Simulation summary

| Formula | Symmetry | Method | Result |
|---|---|---|---|
| Sr3PtCu | P21/m | r2SCAN | field gradient Vzz (Pt) -14.2 ×10²¹ V/m²; field gradient's asymmetry (Pt) 0.71 |
| NiRh2Ir | Pmmm | r2SCAN | field gradient Vzz (Ir) -1.86 ×10²¹ V/m²; field gradient's asymmetry (Ir) 0.46; quadrupole coupling size (Ir) 36.8 MHz; highest NQR line (Ir) 19.0 MHz |
| La6Ir3Au2 | C2/m | r2SCAN | field gradient Vzz (Au) 2.41 ×10²¹ V/m²; field gradient's asymmetry (Au) 0.45; quadrupole coupling size (Au) 31.8 MHz; highest NQR line (Au) 16.5 MHz |
| Pd6Pt2Ge | P-1 | r2SCAN | field gradient Vzz (Pt) -4.65 ×10²¹ V/m²; field gradient's asymmetry (Pt) 0.57 |
| CuHgInTe3 | Cm | r²SCAN+rVV10 | field gradient Vzz (Hg) -8.21 ×10²¹ V/m²; field gradient's asymmetry (Hg) 0.63 |
| NiPt4Cu3 | I4/mmm | r2SCAN | field gradient Vzz (Pt) 5.89 ×10²¹ V/m²; field gradient's asymmetry (Pt) 0.21 |
| Sc6IrBi2 | P-62m | r2SCAN | field gradient Vzz (Ir) 20.7 ×10²¹ V/m²; field gradient's asymmetry (Ir) 0.00; quadrupole coupling size (Ir) 408 MHz; highest NQR line (Ir) 204 MHz; field gradient Vzz (Bi) -1.03 ×10²¹ V/m² |
| Gd5Pt3 | P63/mcm | r2SCAN | field gradient Vzz (Pt) 11.3 ×10²¹ V/m²; field gradient's asymmetry (Pt) 0.76 |